Computed values

## OH-terminated m-HfO2(-111) (terminal OH: 2.3 nm⁻², bridging OH: 2.3 nm⁻²), surface Hf atom (bonded to 6 O, and to N of the adsorbate; 1.7 Å below the adsorbate-free surface's top heavy atom) beside intact adsorbed NH, coverage 0.76 per nm²
PBEsol ΔSCF on r2SCAN+rVV10 geometries results
remark: its lab check passed, but had no case like this; its calibration, in a metal, may not carry over; less sure for a transition metal in a compound
Hf 4f7/2 binding energy (referenced to the vacuum level of the adsorbate-free surface, calibrated to one measured line): 20.88 eV